| Crystal | Space group | Theory | Atomic volume [Å^3/atom] |
|---|---|---|---|
| WB$_{2}$Se$_{3}$S | Cm, monoclinic | rev-vdW-DF2 | 17.9 |
| Ba5CaC12O12N12 | R-3 | r2SCAN+rVV10 | 12.9 |